1. gaseous TeH(hmds), name: (bis(trimethylsilyl)amido)hydridotellurium: ωB97X-D3(BJ) q_Hirshfeld(Te) 0.19 e, Hirshfeld partial charge on the terminal hydrogen bound to the central tellurium -0.01 e, HPA charge on N(SiMe₃)₂ -0.17 e